DFT results

r2SCAN predicts that an H atom (neighbours Ga at 1.79 Å (which has 5 O), In at 1.97 Å (5 O); nearest O at 2.45 and 2.56 Å) at an O vacancy holding one H (charge 0; as H on metal; the missing O was bonded to 2 In and 1 Ga; nearest metals In at 2.0 Å, Zn at 2.2 Å, Zn at 2.6 Å, Zn at 2.7 Å and Ga at 2.9 Å) in a-InGaZnO4 (cooling rate 270 K/ps) (remark: a learned potential made the glass; it may ionize in a larger cell) has an integrated s spin density within the atom's PAW sphere of 0.008 electrons.